{"compound": "SiO2 on the polar faces of 4H-SiC", "system": "Si atom (bonded to 1 O at 1.64 Å, 2 C at 1.90 to 1.98 Å and 1 Si at 2.40 Å; 1.9 Å from the defect's centre; 0.6 Å into the 4H-SiC from the interface at the Si face (0001) of 4H-SiC) at a C vacancy (charge -2; 1.3 Å into the 4H-SiC from the interface at the Si face (0001) of 4H-SiC) in a stack", "method": "hybrid DFT (HSE06)", "remark": "one small model of the interface", "q_Si (IAO, ground state) [e]": 0.88}
{"compound": "bare Ir(111) substrate", "system": "ordered monolayer of the phosphonic acid C6H6F9O3P (R-PO(OH)2 → RPO3H* + ½ H2, R = 1H,1H,2H,2H-perfluorohexyl), 2.24 molecules/nm², 1 per cell", "method": "rev-vdW-DF2", "remark": "this kind of calculation missed its lab check; such tilts were far too large", "θ_tilt of the chains (vs surface normal) [degrees]": 55}
{"compound": "interstitial oxygen near the interface between amorphous ZrO₂ and the underlying amorphous SiO₂", "system": "within amorphous ZrO₂, 0.6 Å off interface 1, attached to 2 O in charge state q = +2, to 2 Si and 1 Zr in charge state q = -2", "method": "hybrid DFT (HSE06)", "remark": "one site in one model; the defect moves or rebonds away from this site", "net spin moment, q = +1 [μ_B]": 1, "O–Si bond length, the shortest bond of the O atom, in charge state +1 [angstrom]": 1.616, "atomic charge of O in the intrinsic atomic orbital basis, charge state +1 [e]": -0.82, "maximum Hirshfeld spin moment on a single atom (O), charge state +1 [μ_B]": 0.59}
{"compound": "4H-SiC", "space_group": "P63mc", "system": "B on Si's site next to Sc on Si's site, 4H polytype, charge -1, Cs symmetry, atom: the defect's B, with 4 C as neighbours", "method": "DFT (r2SCAN)", "Einstein frequency along the stiffest axis (all other atoms fixed) [1/cm]": 656, "middle principal Einstein frequency of the atom with the rest of the lattice held fixed [1/cm]": 617, "Einstein wavenumber along the softest principal axis (all other atoms fixed) [1/cm]": 487}
{"compound": "polar orthorhombic (Pca21) Hf0.5Zr0.5O2 with Ce on 12.5% of the cation sites", "system": "(111) film at -2% biaxial strain, one quasi-random Hf14Zr14Ce4O64 cell, uniform polarization reversal through the tetragonal structure", "method": "DFT (r2SCAN)", "remark": "the same calculation in r2SCAN+rVV10 missed its lab check; real films switch at far lower fields", "E_c,int from the path's maximum slope, forward direction [MV/cm]": 6.3, "backward intrinsic coercive field (maximum-slope estimate from the switching path) [MV/cm]": 7.1}
{"compound": "the gas-phase ion-pair formation e⁻ + CoBr(CO)3 → CoBr(CO)2⁻ + CO⁺ + e⁻", "method": "CCSD(T)//ωB97X-D3(BJ)", "remark": "not checked against measurements; some of this molecule's thresholds have a large triples correction; a ground state's spin is unsure", "minimum energy thermochemically required for the reaction at 0 K [eV]": 12.99}
{"compound": "sapphire (Al₂O₃)", "system": "C–La complex (C_Al–La_Al), charge +2, spin 1/2, about C1 symmetry, nucleus: Al with 6 O at 1.84 to 1.97 Å, 3.75 Å from the atom with the most spin", "method": "hybrid DFT (HSE06)", "remark": "the isotropic part lacks core polarization", "smallest-magnitude principal value of the ²⁷Al hyperfine tensor [MHz]": 7.96, "principal ²⁷Al hyperfine coupling of second-largest magnitude [MHz]": 8.06, "aluminum-27 A-tensor principal value with the largest magnitude [MHz]": 22.4}
{"compound": "Ag", "space_group": "Fm-3m, cubic", "system": "vacancy-mediated migration of Ca, occupying the Ag lattice site, associated with a missing Ag atom", "method": "DFT (r2SCAN)", "remark": "not checked against measurements", "migration energy for three-dimensional diffusion [eV]": 0.56, "highest transition-state energy among the impurity hops, referenced to the ground-state impurity–vacancy complex [eV]": 0.19, "solute–vacancy binding energy (positive = attractive) [eV]": 0.19}
{"compound": "K interstitial in a-Ta₄N₅", "system": "starting positions at the largest voids, after relaxation, mean over sites", "method": "PBEsol on r²SCAN geometries", "remark": "not checked against measurements; a learned potential made the glass; an estimate, as the glass settled further at some sites", "solution energy relative to bulk K [eV]": 0.47}
{"compound": "In₂O₃ glass", "system": "reaction In-O + CH3OH → In-OCH3 + H-O of one molecule with one In-O bond, one representative bond, d(In–O) = 2.05 Å, forming ∠In–O–In = 102° and 130°, attacked In bound to 6 O, leaving O to 3 In", "method": "PBE0-D3(BJ) on r²SCAN+rVV10 geometries", "remark": "the same calculation in r2SCAN+rVV10 missed its lab check on reaction energies; a learned potential made the glass; other bonds change too; the search is unsure in glasses with a metal; the molecule falls apart with no barrier; the attacked bond doesn't fully break; includes a lasting rearrangement of the glass", "reaction energy relative to the gas-phase molecule and the pristine glass (negative = exothermic) [eV]": 2.97}
{"compound": "magnesium oxide (MgO)", "space_group": "Fm-3m, cubic", "system": "Ti–vacancy complex (Ti_Mg–V_Mg), charge +2, spin 1, about C2v symmetry, nucleus: O with 6 Mg at 2.08 to 2.14 Å, 2.95 Å from the atom with the most spin, mean of 4 alike", "method": "r²SCAN on HSE06 geometries", "remark": "HSE06, which gave the structure, may spread the hole too far; in a test radical the isotropic part was over 25% off the all-electron value", "¹⁷O A_iso [MHz]": -1.89, "¹⁷O dipolar hyperfine coupling T (A∥ = a_iso + 2T) [MHz]": -2.96}
{"compound": "amorphous Ga-Zn-O with Ga:Zn = 2:1", "system": "Ga atom (bonded to 4 O; 3.50 Å from the defect) at an O vacancy with one H 3.5 Å away (charge -1; as H on metal; the missing O was bonded to 2 Ga and 1 Zn; the metals nearest to the vacant site are Ga at 1.3 Å, Ga at 1.8 Å, Zn at 2.1 Å, Ga at 3.2 Å and Ga at 3.5 Å)", "method": "LAK on r²SCAN geometries", "remark": "such values missed their lab check; a learned potential made the glass; metals trap two of the electrons", "⁷¹Ga quadrupolar coupling constant C_Q [MHz]": -14.6}
{"compound": "GeS₂ glass", "system": "one CO molecule, min.-energy site, 1 cell, d(center–nearest atom) = 3.59 Å in pristine glass, min. contact d(O···S) = 3.32 Å", "method": "r²SCAN on r²SCAN+rVV10 geometries", "remark": "not checked against measurements; a learned potential made the glass", "dissolution energy (referenced to the free gas, negative if favorable) [eV]": -0.08}
{"compound": "silanol-terminated SiO₂ (α-cristobalite, (101) face) with 4.9 single ≡Si–OH sites per nm²", "system": "C atom (in C2H7NOSb; bonded to 3 H and N; C-N 1.46 Å) of the adsorbed product of the step O-Sb(NMe2)2* + H2O → O-Sb(NMe2)(OH)* + HNMe2 (earlier: Sb(NMe2)3 binds at O-H and loses NMe2 as HNMe2), adsorbed at a surface density of 0.61 × 10¹⁴ per cm²", "method": "HSE06 ΔSCF on r²SCAN+rVV10 geometries", "remark": "its lab check passed, but had no case like this; the product may have lower forms; less sure, as electrons probably drifted into a level that the hole pulls down", "C 1s core-level binding energy (CLBE, from the surface's pre-adsorption vacuum level, aligned to one measured peak) [eV]": 291.44}
{"compound": "NbAl3", "space_group": "I4/mmm", "system": "Cu on Nb's site", "method": "DFT (r2SCAN)", "remark": "not checked against measurements", "heat of solution of copper (references: bulk Cu and bulk Nb) [eV]": 2.55}
{"compound": "amorphous In-Ga-Zn-O (In:Ga:Zn = 1:4:1)", "system": "O atom (bonded to 1 In, 2 Ga and 1 Zn; 2.98 Å from the defect) at an O vacancy holding two H (charge 0; as two H on metals; the missing O was bonded to 1 In, 1 Ga and 1 Zn; nearest metals Zn at 2.1 Å, Ga at 2.2 Å, In at 2.6 Å, Ga at 2.8 Å and Zn at 3.1 Å)", "method": "DFT (r2SCAN)", "remark": "such values missed their lab check; a learned potential made the glass", "oxygen-17 quadrupolar coupling C_Q [MHz]": 2.62, "asymmetry parameter of the nuclear quadrupole interaction": 0.55}